Simulation summary

K₃Rh(C₂O₄)₂Cl₂·4H₂O (space group C2/m, monoclinic) by r2SCAN meta-GGA => magnitude of the Cl quadrupole coupling constant 32.5 MHz, highest Cl NQR frequency 16.3 MHz
CeAgAsO (space group P4/nmm, tetragonal) by r2SCAN meta-GGA => Ce-5d N(EF) per eV per Ce atom 0.013, Ce-4f N(EF) per eV per Ce atom 0.84, Ag-4d N(EF) per eV per Ag atom 0.002, As-4s N(EF) per eV per As atom 0.001, As-4p N(EF) per eV per As atom 0.006, O-2p N(EF) per eV per O atom 0.001